First-principles data

We ran DFT-PBEsol on Al2 C2 Cr1 V3 in P3m1, no. 156 (remark: without LO-TO splitting) and found that its highest Γ-point phonon frequency is 727 cm⁻¹.
We ran DFT-PBEsol on BaSr3Zn2 in C2/m (remark: without LO-TO splitting) and found that its highest Γ-point phonon frequency is 158 cm⁻¹.
We ran DFT-PBEsol on B1 Rh3 Sn1 in P4/mbm, no. 127 (remark: without LO-TO splitting) and found that its highest Γ-point phonon frequency is 657 cm⁻¹.
We ran MACE-MPA-0 (machine-learned potential) on Hf2MoSi2 in P4/mbm (remark: without LO-TO splitting) and found that its highest Γ-point phonon frequency is 441 cm⁻¹.
When Mg1 Pd4 Sc2 Sn1 in R-3m, no. 166 is calculated with PET-MAD-S 1.6 (machine-learned potential) (remark: without LO-TO splitting), the highest Γ-point phonon frequency is 282 cm⁻¹.
We ran SevenNet-0 (machine-learned potential) on Hf4 Ni1 Sn1 in P4/mcc, no. 124 (remark: without LO-TO splitting) and found that its highest Γ-point phonon frequency is 256 cm⁻¹.
We ran SevenNet-0 (machine-learned potential) on Al3 Mn1 Sc3 Si2 in P-62m, no. 189 (remark: not the ground state; without LO-TO splitting) and found that its highest Γ-point phonon frequency is 324 cm⁻¹.
When Y3Au2Zn in P4/mmm is calculated with DFT-PBEsol (remark: without LO-TO splitting), the highest Γ-point phonon frequency is 166 cm⁻¹.
When Po1 Ra1 in Fm-3m, no. 225 is calculated with DFT-PBEsol (remark: without LO-TO splitting), the highest Γ-point phonon frequency is 70 cm⁻¹.
When Ag1 Ba2 in Pnma, no. 62 is calculated with PET-MAD-S 1.6 (machine-learned potential) (remark: without LO-TO splitting), the highest Γ-point phonon frequency is 101 cm⁻¹.
When Al3 As4 Ga2 Sb1 in Imm2, no. 44 is calculated with PET-MAD-S 1.6 (machine-learned potential) (remark: without LO-TO splitting), the highest Γ-point phonon frequency is 380 cm⁻¹.
When Rh7 V3 in C2/m, no. 12 is calculated with DFT-PBEsol (remark: without LO-TO splitting), the highest Γ-point phonon frequency is 263 cm⁻¹.
We ran MACE-MPA-0 (machine-learned potential) on Mn2Co in I41/amd (remark: not the ground state; without LO-TO splitting) and found that its highest Γ-point phonon frequency is 194 cm⁻¹.
We ran PET-MAD-S 1.6+D3(BJ) (machine-learned potential) on Fr2PdBr6 in Fm-3m (remark: without LO-TO splitting) and found that its highest Γ-point phonon frequency is 246 cm⁻¹.
When C4 Mo1 Ta1 Zr2 in R3m, no. 160 is calculated with SevenNet-l3i5 (machine-learned potential) (remark: without LO-TO splitting), the highest Γ-point phonon frequency is 681 cm⁻¹.
When Al9 Ta1 Ti2 in C2/m, no. 12 is calculated with DFT-PBEsol (remark: without LO-TO splitting), the highest Γ-point phonon frequency is 381 cm⁻¹.
When manganese(II) fluorosulfate in P-3, no. 147 is calculated with MACE-MPA-0+D3(BJ) (machine-learned potential) (remark: without LO-TO splitting), the highest Γ-point phonon frequency is 1162 cm⁻¹.
We ran DFT-PBEsol on Au1 Ba2 P1 in Fm-3m, no. 225 (remark: without LO-TO splitting) and found that its highest Γ-point phonon frequency is 145 cm⁻¹.
When Mo1 N4 Ta3 in P2/m, no. 10 is calculated with DFT-r2SCAN (remark: without LO-TO splitting), the highest Γ-point phonon frequency is 610 cm⁻¹.
We ran SevenNet-0 (machine-learned potential) on Zr2MoB6 in P6/mmm (remark: without LO-TO splitting) and found that its highest Γ-point phonon frequency is 774 cm⁻¹.
We ran PET-OMAD-S (machine-learned potential) on Au2 Pd3 Sn2 in C2/m, no. 12 (remark: without LO-TO splitting) and found that its highest Γ-point phonon frequency is 183 cm⁻¹.
When Au1 Ni3 Zn2 in P4/mmm, no. 123 is calculated with DFT-PBEsol (remark: without LO-TO splitting), the highest Γ-point phonon frequency is 255 cm⁻¹.
We ran MACE-MPA-0+D3(BJ) (machine-learned potential) on Li2PtBr6 in P-31m (remark: without LO-TO splitting) and found that its highest Γ-point phonon frequency is 286 cm⁻¹.
We ran PET-OMAD-S (machine-learned potential) on Au4 Ca5 Ge1 in P4/mmm, no. 123 (remark: without LO-TO splitting) and found that its highest Γ-point phonon frequency is 206 cm⁻¹.